formula & system & functional & remark & activation barrier from the separately adsorbed reactants [eV] \\
\hline
the reaction Pt(CH3)* + O* → Pt(CH2)* + OH* on Pt(111) & - & optB88-vdW//rev-vdW-DF2 & the same calculation in rev-vdW-DF2 missed its lab check & 1.55 \\
the reaction Si3H8* + Br* → SiH3SiH2SiH2* + HBr* on Si-terminated C54-TiSi2(111) & - & rev-vdW-DF2 & this method missed its lab check & 1.13 \\
reaction Ru(EtCp)(dmpd)* + O* → Ru(CH3C(CH)CHC(CH2)CH3)(EtCp)* + OH* on Ru(0001) precovered with 5.0 O per nm² & 1.59 nm² cell, dmpd: 2,4-dimethylpentadienyl & rev-vdW-DF2 & this method missed its lab check on clean surfaces' barriers & 1.22 \\
surface reaction CCHCHCHCHO(ads) + O(ads) → CCHCHCHCO(ads) + OH(ads) on Rh(211) & - & r2SCAN+rVV10//rev-vdW-DF2 & the same calculation in rev-vdW-DF2 missed its lab check; the slab's lower magnetic state isn't used & 1.63 \\
the reaction Ir(C2H5)Cl2* + H* → IrCl2* + C2H6* on Ir(111) & - & rev-vdW-DF2 & this method missed its lab check & 0.69 \\
adsorbate reaction BF* + H* ⟶ HF* + B* on the (110) surface of molybdenum & - & r2SCAN+rVV10//rev-vdW-DF2 & the same calculation in rev-vdW-DF2 missed its lab check; only an estimate, as no saddle converged & 2.69 \\
Langmuir–Hinshelwood step N(CH$_3$)$_2$* + H$_2$O* → HN(CH$_3$)$_2$* + OH* on W(110) & - & optB88-vdW//rev-vdW-DF2 & the same calculation in rev-vdW-DF2 missed its lab check & 0.40 \\
reaction Ni(CH2CHCH2)* + H* → Ni* + CH3CHCH2* on Ni-terminated δ-Ni2Si(100) (axes b < a < c) & - & r2SCAN+rVV10//rev-vdW-DF2 & the same calculation in rev-vdW-DF2 missed its lab check; the saddle is only one stage's, and another may be higher; DFT didn't follow the whole path & 0.43 \\
the reaction Ti(NH2)Br* + H* → Ti(NH2)* + HBr* on N/Ti-terminated TiN(100) & - & RPBE//rev-vdW-DF2 & freeing the products takes more than this barrier; a lower minimum lies just before the saddle; a reactant or product has no intact minimum & 2.65 \\
surface reaction NH$_3$_ads + Cl_ads → NH$_2$_ads + HCl_ads on Al-terminated Al$_3$Ti(110) & - & rev-vdW-DF2 & this method missed its lab check; a lower minimum lies just before the saddle & 1.38 \\
surface reaction CH$_3$NC(CH$_3$)NCH$_2$(ads) + O(ads) → CH$_3$NC(CH$_3$)NCH(ads) + OH(ads) on Ni(111) & - & r2SCAN+rVV10//rev-vdW-DF2 & the same calculation in rev-vdW-DF2 missed its lab check & 1.21 \\
the reaction CCHCHC* + O* → CCHCC* + OH* on Co(0001) & - & optB88-vdW//rev-vdW-DF2 & the same calculation in rev-vdW-DF2 missed its lab check & 1.88 \\
the reaction AlH3Cl* + RhCl2* → AlH2Cl* + RhHCl2* on Al/Rh-terminated RhAl(110) & - & RPBE//rev-vdW-DF2 & only an estimate, as no saddle converged; further bonds break past the saddle & 0.81 \\
Al(CH$_3$)$_3$(ads) + TiBr$_4$(ads) → Al(CH$_3$)$_3$Br(ads) + TiBr$_3$(ads) on Al-terminated γ-TiAl(110) & - & RPBE//rev-vdW-DF2 & may include the slab's own magnetism; the path may rise further; a much lower path may exist; only an estimate, as no saddle converged & 2.67 \\
the reaction CHCHCHO* + O* → CCHCHO* + OH* on Cu(111) & - & RPBE//rev-vdW-DF2 & - & 1.02 \\
elementary step NH$_3$* + Cl* → NH$_2$* + HCl* on β-Mo$_2$N(001) with mixed Mo/N termination & - & optB88-vdW//rev-vdW-DF2 & the same calculation in rev-vdW-DF2 missed its lab check; the program warned about an electronic state; the top lies below the separated reactants or products & 1.74 \\
elementary step Si$_2$H$_6$* + Cl* → SiH$_3$SiH$_2$* + HCl* on Ni/Si-terminated NiSi(111) & - & r2SCAN+rVV10//rev-vdW-DF2 & the same calculation in rev-vdW-DF2 missed its lab check & 1.41 \\
reaction Ni(acac)2* + H* → Ni(acac)* + Hacac* on Si-terminated NiSi2(111) & Hacac: acetylacetone (enol), acac: acetylacetonate & optB88-vdW//rev-vdW-DF2 & the same calculation in rev-vdW-DF2 missed its lab check; the path may rise further; only an estimate, as no saddle converged & 0.95 \\
reaction NiH(tmeda)Cl* + H* → Ni(tmeda)Cl* + H2* on Al/Ni-terminated NiAl(110) & tmeda: tetramethylethylenediamine & r2SCAN+rVV10//rev-vdW-DF2 & the same calculation in rev-vdW-DF2 missed its lab check; only an estimate, as no saddle converged; further bonds break past the saddle & 1.16 \\
the reaction IrF6* + AlCl3* → IrF5* + AlCl3F* on Al/Ir-terminated IrAl(110) & - & RPBE//rev-vdW-DF2 & the surface itself rearranges; only an estimate, as no saddle converged & 0.69 \\